DFT results

We ran PET-OMAD-S (machine-learned potential) on YPd2Al3 (P6/mmm) and found that its VRH shear modulus G is 64.24 GPa, its E<sub>Hill</sub> is 161.6 GPa, its elastic constant C<sub>11</sub> is 181.4 GPa, its elastic constant C<sub>12</sub> is 61.96 GPa, its elastic constant C<sub>13</sub> is 72.01 GPa and its elastic constant C<sub>33</sub> is 237.0 GPa.
We ran PET-OMAD-S (machine-learned potential) on rhombohedral ordered Sn<sub>0.25</sub>Si<sub>0.25</sub>Ge<sub>0.5</sub> (R3m, #160) and found that its volume is 25 Å³/atom.